Simulation summary

- Ag2Li3F5 (I4/mmm), at 3 GPa: PBEsol (remark: doubtful) DOS near E$_{F}$ (about ±0.2 eV) 0.225 states/eV per atom
- Cu2AgSn (Fm-3m), +3% shear strain between [110] and [001]: r²SCAN DOS near E$_{F}$ (about ±0.2 eV) 0.207 states/eV per atom, average Fermi velocity 12.97 10⁵ m/s, total energy per atom referenced to zero strain 2.601 meV atom⁻¹, shearing stress 1.804 GPa
- PtPdSi$_{2}$ (Pmc2$_{1}$, no. 26), +3.6% biaxial strain in the (010) plane, other dimensions held: PBE DOS near E$_{F}$ (about ±0.2 eV) 0.265 states/eV per atom
- TaW (Cmmm, no. 65), -3% uniaxial strain along [010]: PBEsol DOS near E$_{F}$ (about ±0.2 eV) 0.716 states/eV per atom, average Fermi velocity 6.637 10⁵ m/s, total energy per atom referenced to zero strain 10.40 meV atom⁻¹, uniaxial stress σ (positive in tension) -6.811 GPa